First-principles data

r2SCAN+rVV10 run on Mg₃₀SnSe₃₂ in No. 221 finished: shear modulus = 44 GPa, Young modulus = 108 GPa
r²SCAN run on Ni₉Si₁₆ in No. 225 finished: shear modulus = 36 GPa, Young modulus = 100 GPa
r2SCAN+rVV10 run on Cd₂SiS₄ in No. 82 finished: shear modulus = 21 GPa, Young modulus = 53 GPa
GGA-PBEsol run on TmV17B36 in P6/mmm finished: shear modulus = 248 GPa, Young modulus = 580 GPa
DFT-LDA run on ThHf₇C₈ in No. 225 finished: shear modulus = 170 GPa, Young modulus = 413 GPa
r2SCAN+D4 run on platinum ditelluride (PtTe₂) in No. 164 finished: shear modulus = 33 GPa, Young modulus = 83 GPa
r²SCAN run on CuScHf2N4 in P-3m1 finished: shear modulus = 69 GPa, Young modulus = 187 GPa
r²SCAN run on Sc₃Ni₅B₂ in No. 127 finished: shear modulus = 46 GPa, Young modulus = 125 GPa
r²SCAN run on Ni₅Sn in No. 12 finished: shear modulus = 71 GPa, Young modulus = 188 GPa
r²SCAN run on BaSc₄GeN₃ in No. 63 finished: shear modulus = 45 GPa, Young modulus = 107 GPa
r2SCAN+U+rVV10 run on BiAsTe₃ in No. 12 finished: shear modulus = 15 GPa, Young modulus = 38 GPa
r²SCAN run on Ni₂SnTe₃ in No. 4 finished: shear modulus = 44 GPa, Young modulus = 111 GPa